Computed values

Q: What does CAM-B3LYP give for Mg5SSe4 (#139) (+1.5% (001) biaxial strain) (remark: doubtful: the k-mesh, or the interpolation on it, may be too coarse)?
A: The theoretical band gap is 6.00 eV.

Task: estimate the ωB97X result for Ba2CaPbTe4 (#10).
Answer: theoretical band gap 6.59 eV

Q: What does HSE06 give for SrAlPt2Ga4 (#38)?
A: The theoretical band gap is 0.00 eV.

Q: What does r2SCAN+SOC give for BaCuGaGe2 (#119) (constrained to the BaAgGaGe2 lattice)?
A: The theoretical band gap is 0.00 eV.

Q: What does DD-r2SCANH give for Mg5CdO6 (#123)?
A: The theoretical band gap is 4.30 eV.

Task: estimate the HSE06 result for In6Bi3Pt (Cm).
Answer: theoretical band gap 0.00 eV

As measured, AgInO2 (R-3m) has a band gap of 2.0 eV.
Task: estimate the PBEsol result for 3R-AgInO2.
Answer: theoretical band gap 0.26 eV

Task: estimate the rSCAN result for B2NP (#115) (+2% (001) biaxial strain).
Answer: theoretical band gap 0.71 eV